[HSE06-D3//r²SCAN+rVV10] Ga(acac)3 adsorbed on α-cristobalite SiO2(101) with 4.9 single silanols per nm², molecular adsorption, coverage 0.61 nm⁻² (remark: the same calculation in r2SCAN+rVV10 missed its lab check): E_ads (negative for stable adsorption) = -1.44 eV